Calculated properties

HSE06 on r2SCAN+rVV10 geometries predicts that vacancy-compensated Lu-doped Pca2₁ HfO2, Lu on 6.25% of cation sites and vacancies on 1.56% of O sites ((111)-oriented film at 0% biaxial strain, single Hf30Lu2O63 special quasirandom structure) (remark: not checked against measurements) has a calculated bandgap energy (counting any defect levels) of 4.96 eV.
r2SCAN+rVV10 predicts that a gain peak (mostly the O-H stretch of hydrogen-bonded OH bonded to Si) in the infrared difference spectrum (after less before, reacting groups only, field normal to the surface, 20 cm-1 line width) of the step B-O-H* + Hf(NMe2)4 → B-O-Hf(NMe2)3* + HNMe2 (earlier: BCl3 binds at O-H and loses Cl as HCl, then H2O replaces the grafted group's Cl with OH, releasing HCl (twice)) on α-cristobalite SiO2(101) with 4.9 single silanols per nm² (1.6 nm² cell) (remark: not checked against measurements; the product may have lower forms) has a ΔI_IR gained per cell (equal-height single line) of 150 km/mol.
rev-vdW-DF2//r2SCAN+rVV10 predicts that the reaction GaCl3(g) → GaCl2* + Cl* (dissociative adsorption; GaCl2 goes to the Ga atom and Cl to the As atom) at two top atoms that face each other across a trough (bare Ga and bare As) on clean GaAs(110) (1.35 nm² cell) (remark: not checked against measurements) has an adsorption energy before reaction (negative if bound) of -2.00 eV and a reaction energy relative to the separated reactants of -0.65 eV.
DFT-r2SCAN gives an O atom (bonded to 1 In and 2 Ga; to 2 In and 1 Ga without the defect; 1.83 Å from the defect) at interstitial H (charge -1; as a hydroxyl; nearest metals Ga at 2.4 Å, Zn at 2.6 Å, In at 2.8 Å, Ga at 3.0 Å and Ga at 3.1 Å) in amorphous 2:3:1 indium-gallium-zinc oxide (remark: not checked against measurements; a learned potential made the glass; metals trap two of the electrons, and in HSE06 such forms are almost never as stable as charge +1; includes a lasting rearrangement of the glass; without the cell's charged background, about 0.2 eV higher per unit of positive charge; with the core hole its sign may differ) an initial-state oxygen 1s core-electron binding energy minus its mean value in the film without defects of 0.06 eV and an initial-state oxygen 1s core-electron binding energy minus that of the same atom without the defect of 0.49 eV.
DFT-HSE06 predicts that (CO)_Se defect in isolated 1L 1T-PtSe2 (remark: depends on the cell's size; a hybrid suits the metal reservoir poorly; a lower bound, as the guest's own compounds aren't counted; not checked against measurements) has a charge-neutral formation energy, Pt-rich limit, C from graphite, O from the O2 molecule of -0.05 eV and a charge-neutral formation energy, Se-rich limit, C from graphite, O from the O2 molecule of 0.73 eV.
r2SCAN+rVV10//rev-vdW-DF2 gives the reaction HCOOH* → HCO* + OH* on Ru(10-15) precovered with 5.9 C2H5 per nm² (1.35 nm² cell) (remark: the same calculation in rev-vdW-DF2 missed its lab check on clean surfaces' barriers; the layer rearranges into a higher form than its reference, and a lower one may exist; the layer rearranges into a lower form than its reference; the layer has a lower arrangement that the search missed; the barrier may be too high, as the path starts above the reactants' lowest state; the search may have missed a lower arrangement of the layer) a reverse barrier referenced to the products adsorbed separately of 1.50 eV.
r2SCAN+rVV10 with HSE06 band edges predicts that tungsten replacing germanium in Ge4SeS3 (space group P-1) (ordered alloy, Wyckoff position 2i, coordinated by 3 S at an average distance of 2.44 Å) has a highest stable defect charge state of 1 e and a lowest stable charge state of -2 e.
r2SCAN+rVV10 predicts that a surface Ge atom (bonded to H and 3 Ge; 0.5 Å below the adsorbate-free surface's top heavy atom) beside the adsorbed product of the step H2O → OH* + H* (H2O dissociates at a bond to H) on clean Ge(100)-p(2×2) with buckled dimers (areal coverage of 0.78 per square nanometer) (remark: the product may have lower forms) has a r(Ge-H) of 1.54 angstrom, a smallest bond length d(Ge–Ge) of 2.46 angstrom and a longest Ge–Ge bond length of 2.51 angstrom.
PW6B95-D3(BJ) on a saddle from the learned potential OrbMol-v2 predicts that the gas-phase ligand exchange Co(Me-amd)2 + SiH2Cl2 → Co(Me-amd)Cl + SiH2ClN(C(CH3)(NCH3))(CH3) (Me-amd: N,N'-dimethylacetamidinate) (remark: not checked against measurements; DFT didn't confirm this saddle) has a transition-state electronic energy relative to the separated reactants (quartet path, step 1 of 2) of -29.6 kJ/mol.
RPBE//r2SCAN+rVV10 predicts that the reaction 1/2 N2(g) → N(surface) on N/Ag(111) with 13.9 N atoms nm⁻² adsorbed on the originally clean surface (0.86 nm² surface cell) (remark: r2SCAN+rVV10 missed its lab check; a rebuilt layer, which a real surface needn't reach; the slab may be too thin) has an avg. reaction energy, zero to current coverage of 3.10 eV and an avg. reaction energy, initial coverage 10.4 nm⁻², final coverage as stated of 3.36 eV.
PBE0-D3(BJ)//ωB97X-D3(BJ) predicts that the gas-phase dissociative ionization e⁻ + Cu(nacnac)(PF3) → Cu(nacnac) + PF3⁺ + 2 e⁻ (nacnac: N,N'-dimethyl-2,4-pentanediiminato) (remark: not checked against measurements) has a thermochemical onset at 0 K of 12.50 eV.
HSE06 on r2SCAN geometries gives 4H-SiC (P63mc) with a substitutional Pb concentration of 3.0×10²¹/cm³ (6.25% of C lattice sites) (neutral dopants periodically arranged on hexagonal sites (4 Si neighbors, symmetry 3m), undoped lattice constants from r2SCAN, SOC omitted) (remark: not checked against measurements; the structure may be peculiar to so small a cell; another form is close in energy, and other methods may prefer it; a negative gap means that bands overlap; the doped cell is a semimetal) a calculated gap between occupied and unoccupied bands of the doped supercell at the sampled k-points of -0.803 eV.
HSE06 on r2SCAN geometries predicts that an O atom (bonded to 2 In and 2 Zn; to 2 In and 3 Zn without the defect; 3.72 Å from the defect) at interstitial H (charge -1; as a hydroxyl; nearest metals In at 2.4 Å, In at 2.6 Å, Zn at 2.7 Å, Zn at 2.7 Å and In at 2.8 Å) in amorphous InZnO_x (In/Zn = 2/1) (remark: such values missed their lab check; a learned potential made the glass; it may ionize in a larger cell; metals trap two of the electrons, and in HSE06 such forms are almost never as stable as charge +1) has an oxygen-17 quadrupolar coupling C_Q of -1.98 MHz.
r2SCAN+rVV10 predicts that a surface O atom (bonded to 3 Ir, and to Al of the adsorbate; 0.1 Å above the adsorbate-free surface's top heavy atom) beside intact adsorbed AlMeCl2 on Ir(111), with a quarter layer of O in fcc hollows (2×2) (coverage 0.98 per nm²) (remark: at best metastable, as a reacted form is lower) has a shortest O–Ir bond length of 2.11 angstrom, a largest bonded O–Ir distance of 2.15 angstrom and a r(O_surf–Al_ads) of 1.82 angstrom.
DFT-PBEsol gives a kink in the [-111]-directed step bounding the (211) terrace of W (tungsten) (space group Im-3m) (kinked (15 7 10) surface without reconstruction, kink separation 8.2 Å, terraces of width 11.7 Å, 11-coordinate tungsten atom counting bonds up to 3.28 Å) an outward relaxation perpendicular to the vicinal surface relative to the bulk-terminated position of -0.03 angstrom, an average bond length change relative to bulk of -1.0 % and a centroid of the occupied d-projected DOS with respect to E_F of -2.62 eV.
r2SCAN+rVV10 predicts that a polar Pca2_1 ZrO2(001) slab between the (110) faces of two tungsten electrodes shorted together (8 cation planes thick, bcc W strained to fit the film, abrupt single-domain model, polarization counted from cubic fluorite, with 1/2 O removed and 1/2 N added for each outermost cation at its top interface) (remark: not checked against measurements) has an interface-averaged electron Schottky barrier in the up-polarized state minus that in the down-polarized state of -0.24 eV, an energy difference between polarization states (up minus down) of 0.00 J m-2 and a top-electrode voltage that equalises the energies of the two polarisation states (to first order) of 0.00 V.